DFT results

At the HSE06 hybrid DFT level, Al2PbAs2S in P63mc shows a computed least direct gap of 1.93 eV.
According to r2SCAN meta-GGA, FeKP in P4/nmm, no. 129 (no spin) has a density of 2.78 g/cm³, a cohesive energy of 3.34 eV/atom and a states at Fermi level of 0.52 per eV per atom.
According to r2SCAN meta-GGA, PtNi2BaO6 in P312, no. 149 has a magnetic moment of 0.0 μB per atom.
At the r2SCAN meta-GGA level, YLiSiO4 in Cc, no. 9 shows a formation energy of -3.2 eV per atom.
According to r2SCAN+D3, Zr6MgI12 in R-3, no. 148 has a magnetic moment of 0.0 μB per atom.
According to HSE06 hybrid DFT, HfYLiO4 in I-4m2, no. 119 has a formation energy of -3.2 eV per atom.
According to r2SCAN linear response, mean field, scheelite-type OsKO4 (transition: Néel) has a mean-field Néel temperature by linear response of 46 K.
According to r2SCAN meta-GGA, VTaMnZnO6 in R3, no. 146 has a largest atomic moment of 4.01 μB and a magnetisation of 0.00 T.